Simulation summary

Within our DFT code (PBE), the TiN–HfO$_{2}$–SiO$_{2}$ heterostructure with 2.65 nm of HfO$_{2}$, 0.4 nm of SiO$_{2}$, an oxygen plane hosting 2 N and a contact plane hosting 4 Pt is found to have a threshold voltage (Vt) of 0.468 V, a base-10 logarithm of the gate leakage current density of -6.97 A/cm², a channel charge Q$_{ch}$/q of 3.72 10¹²/cm², a WF_eff of 4.67 eV and an ideal work of adhesion of 3.63 J/m^2.
Within optB86b-vdW, ZrTeSe (space group P3m1) is found to have a density of 5.97 g/cm^3, a decomposition energy (negative if stable) of 2 meV per atom and a Fermi-level density of states of 0.23 per eV per atom.
Within r²SCAN+rVV10, GdSCl (space group Pmmn) is found to have a ΔH$_{f}$ of -2.49 eV per atom.
Within r2SCAN, NaSi$_{2}$N$_{3}$ (space group Cmc2$_{1}$) is found to have an E$_{b}$ (hydrogenic donor) of 101.68 meV, an effective donor Bohr radius a$_{D}$ of 8.8 Å and an ε$_{static}$ (point-charge screening) of 8.0.
TcW$_{3}$GeAs$_{5}$ (space group Cm) was studied in r2SCAN, where its net magnetic moment μ equals 0.00 Bohr magnetons per atom.
Within PBE, the (103) surface of LiNi2P2 (space group I4/mmm) (no spin) is found to have a surface energy γ of 0.84 J/m^2.
Within r2SCAN, CaLi$_{2}$O$_{2}$ (space group P$\bar{3}$m1) is found to have a cell volume per atom of 10.4 Å3/atom.
Within VASP (PBEsol with hybrid band edges), 4H-SiC with gallium doping of 10^19 cm⁻³ for a growth temperature of 1525 °C and an anion share of 0.8 is found to have a log10 p (cm^-3) of 15.19, an acceptor transition level relative to the VBM of 0.454 eV, a base-10 logarithm of the compensating charge per cubic centimeter of 16.41 and a thermodynamic supersaturation of 0.644 eV.